First-principles data

O vacancy with added Cl near the amorphous SiO₂/amorphous InGaZnO₄ interface, 5.6 Å into the amorphous SiO2 from interface 1; HSE06 hybrid DFT (remark: one site in one model; shallow levels aren't counted); thermodynamically stable charge state for all Fermi levels in the gap of amorphous InGaZnO₄ 1 e